Calculated properties

defect chalcopyrite Ga₂MnSe₄
functional: PBEsol+DMFT
largest lasting moment of a d shell in the paramagnet: 4.810 μB
largest instantaneous moment of a d shell: 4.830 μB

R-phase FeBiO₃
functional: PBEsol+DMFT
largest lasting moment of a d shell in the paramagnet: 4.687 μB
largest instantaneous moment of a d shell: 4.715 μB

γ-MoC [P6̄m2], biaxially strained by +1% in the (0001) plane
functional: PBEsol+DMFT
largest lasting moment of a d shell in the paramagnet: 0.000 μB
largest instantaneous moment of a d shell: 1.707 μB
mass enhancement of the quasiparticles: 1.064

ZrRu3O8 [Immm], on the lattice of TiRu3O8
functional: PBEsol+DMFT
largest lasting moment of a d shell in the paramagnet: 1.127 μB
largest instantaneous moment of a d shell: 1.913 μB
mass enhancement of the quasiparticles: 2.270

FeIr4 [R-3m]
functional: PBEsol+DMFT
largest lasting moment of a d shell in the paramagnet: 2.048 μB
largest instantaneous moment of a d shell: 2.547 μB

InAuNi₂ [P4/mmm]
functional: PBEsol+DMFT
largest lasting moment of a d shell in the paramagnet: 0.084 μB
largest instantaneous moment of a d shell: 0.976 μB
mass enhancement of the quasiparticles: 1.477

Pd₂Y₂O₅ [P4₂/m]
functional: PBEsol+DMFT
largest lasting moment of a d shell in the paramagnet: 0.006 μB
largest instantaneous moment of a d shell: 0.868 μB

NbO [Pm-3m], at 5 GPa
functional: PBEsol+DMFT
largest lasting moment of a d shell in the paramagnet: 0.087 μB
largest instantaneous moment of a d shell: 1.580 μB
mass enhancement of the quasiparticles: 1.121

Co₂TaB₄ [Immm]
functional: PBEsol+DMFT
largest lasting moment of a d shell in the paramagnet: 0.081 μB
largest instantaneous moment of a d shell: 1.416 μB
mass enhancement of the quasiparticles: 1.230

Nb₂CaO₆ [C2/m], at the lattice parameters of SrNb₂O₆
functional: PBEsol+DMFT
largest lasting moment of a d shell in the paramagnet: 0.019 μB
largest instantaneous moment of a d shell: 1.370 μB

Fe₂TaZr [P4/mmm]
functional: PBEsol+DMFT
largest lasting moment of a d shell in the paramagnet: 0.608 μB
largest instantaneous moment of a d shell: 1.792 μB
mass enhancement of the quasiparticles: 1.904

TiRh3In2 [P4/mmm]
functional: PBEsol+DMFT
largest lasting moment of a d shell in the paramagnet: 0.074 μB
largest instantaneous moment of a d shell: 1.522 μB
mass enhancement of the quasiparticles: 1.123